Computed values

[r²SCAN+rVV10] hafnium zirconium oxide (HfZr3O8) in P1, (11-1)-oriented surface (remark: may be polar): surface energy = 1.80 J m-2
[the Bethe-Salpeter equation for an X-ray absorption spectrum (on r²SCAN's bands)] NaHgF3 in Pnma (remark: at one of F's 2 sites): F K-edge XANES first-peak cross section (BSE) = 1.17 Mb
[r²SCAN] strontium magnesium cobalt nitride (SrMgCoN2) in C2/m: elastic shear modulus = 34 GPa, elastic modulus = 88 GPa
[HSE] FeSi-type OsSi: net spin moment = 0.00 μB/atom
[r²SCAN] CaZnGa4 in P6/mmm: net spin moment = 0.00 μB/atom
[r²SCAN] Pd-Au compound Pd4Au3 in R-3m (remark: the magnetic order is undecided): maximum on-site magnetic moment = 0.43 μB, magnetisation μ_0M = 0.14 T, abs(P(E_F)) = 66 %, energy change from FM to the most stable non-FM ordering = 1 meV per magnetic atom
[GGA-PBEsol] vanadium silicide (V2Si) in Pnma: formation energy from the elements = -0.54 eV/atom
[r²SCAN+rVV10] HgI7 in P-1: crystal density = 5.56 g/cm3, cohesive energy = 1.43 eV/atom, D(E_F) = 0.28 per eV per atom
[r²SCAN+rVV10] barium bismuth indium selenide (Ba2BiInSe5) in Cmc21: compression modulus = 41 GPa
[r²SCAN] tetragonal SrHfO3 in I4/mcm, (112) surface: surface energy = 1.51 J m-2
[r²SCAN+rVV10] AgZnInS3 in Cm: r2SCAN Boltzmann-transport lattice thermal conductivity κ_l along the best-conducting direction at 300 K = 2.51 W m-1 K-1
[r²SCAN+U] cadmium nickel oxide (Cd2Ni3O8) in C2/m: formation energy from the elements = -0.95 eV/atom
[r²SCAN+rVV10] Cu2GeTe3 in Imm2: compression modulus = 59 GPa
[r²SCAN] hafnium gallium silicide (Hf4GaSi) in P4/mcc, (110)-oriented surface: surface energy = 2.42 J m-2
[HSE] silver zinc gallium sulfide (AgZn3GaS5) in P1: theoretical minimum vertical gap between the valence and conduction bands = 2.86 eV, theoretical energy gap including spin-orbit interaction = 2.85 eV
[r²SCANh] ecandrewsite (ZnTiO3): static dielectric constant = 23.5; vs observed: static permittivity 19 (ceramic, at 10 GHz)
[AMSET without the carriers' screening of phonons (r²SCAN's bands fitted to HSE06's, with spin-orbit coupling)] wurtz-stannite Cu2HgSiS4: AMSET-calculated hole mobility μ_h at 600 K = 6 cm² V⁻¹ s⁻¹, AMSET power factor S²σ at optimal hole doping at 600 K = 9.8 μW/(cm K²), p-type Seebeck coefficient S (10¹⁹ cm⁻³, 600 K, AMSET) = 478 uV/K, peak p-type ZT at 600 K with an assumed lattice thermal conductivity = 0.42, hole drift mobility along the second-best axis at T = 600 K from AMSET = 4 cm² V⁻¹ s⁻¹, intrinsic hole–polar-phonon scattering rate at 600 K = 240.6 per ps
[r²SCAN] barium lanthanum oxide (BaLa2O2) in P-3m1: crystal density = 6.16 g/cm3, energy relative to the most stable decomposition products = 239 meV atom⁻¹, cohesive energy = 5.33 eV/atom, D(E_F) = 0.39 per eV per atom
[r²SCAN] YNi5B2 in Immm: elastic shear modulus = 93 GPa, elastic modulus = 241 GPa
[r²SCAN+rVV10] AgCuTiTe3 in C2/m: average volume per atom = 24.6 Å^3/atom
[r²SCAN] manganese indium chromium selenide (Mn2InCr3Se8) in R-3m (remark: without scattering by spins): κ_ph,a (300 K, r2SCAN BTE) = 6.67 W m-1 K-1, lattice thermal conductivity along the b axis at 300 K (BTE, r2SCAN) = 6.67 W m-1 K-1, κ_L along c at 300 K (r2SCAN-BTE) = 6.64 W m-1 K-1, Tr(κ_L)/3 of the isotopically pure material at 300 K (BTE, r2SCAN functional) = 6.77 W m-1 K-1, r2SCAN Boltzmann-transport lattice thermal conductivity κ_l along the best-conducting direction at 300 K = 6.67 W m-1 K-1
[r²SCAN] hafnium tantalum nitride (HfTaN) in P4/nmm: width of the photon-energy interval showing hyperbolic behaviour = 0.00 eV, C*_ab = 18, CIE L* = 77.6, CIELAB red–green component = -1, b* = 18, lowest plasma energy ħω_p over all polarisations = 5.11 eV
[r²SCAN] Mg3V2O8 in R-3m, (12-32) surface (remark: perhaps lowered by a distortion): surface energy = 1.19 J m-2
[r²SCAN with independent particles and HSE06's gap, at long wavelengths] pyrochlore La2Hf2O7 in Fd-3m, gap: HSE06, wavelength: 589, thickness: 500: independent-particle refractive index in the long-wavelength limit = 2.00, zero-frequency birefringence at the independent-particle level = 0.000
[r²SCAN] titanium gallium oxide (Ti5Ga3O) in P63/mcm, (21-32)-oriented surface: surface energy = 1.99 J m-2
[r²SCAN] Zr-Ru-Ga compound Zr2RuGa3 in Pm, (10-1)-oriented surface: surface energy = 1.61 J m-2
[r²SCAN] Sr-Cu-In compound Sr2Cu2In in Immm: elastic shear modulus = 20 GPa, elastic modulus = 51 GPa
[Boltzmann equation in r²SCAN+U, with Na's mass set to 87] sodium cobalt manganese oxide (Na3Co3MnO8) in R-3m, temperature: 300, mass of: Na, mass: 87.0 (remark: without scattering by spins): lattice thermal conductivity along the b axis at 300 K (BTE, r2SCAN+U) with the atomic mass of one element modified = 16.63 W m-1 K-1, r²SCAN+U Boltzmann transport lattice thermal conductivity κ_lat along c at 300 K with one element assigned a different mass = 4.21 W m-1 K-1
[r²SCAN] Hf-Ru compound Hf5Ru3 in P4/mmm: formation energy from the elements = -0.62 eV/atom
[r²SCAN+rVV10] mercury cadmium telluride (HgCd4Te5) in I-4, temperature: 300: κ_L along c at 300 K (r2SCAN-BTE) = 1.27 W m-1 K-1
[DD-r²SCANH with spin-orbit coupling] aluminum niobium oxide (AlNbO4) in P2/c: smallest vertical gap relative to the band gap E_g, both from DD-r2SCANH = 0.13 eV
[r²SCAN] Tl-Pb compound TlPb in R-3m: crystal density = 11.18 g/cm3, energy relative to the most stable decomposition products = 11 meV atom⁻¹, cohesive energy = 2.45 eV/atom, D(E_F) = 0.44 per eV per atom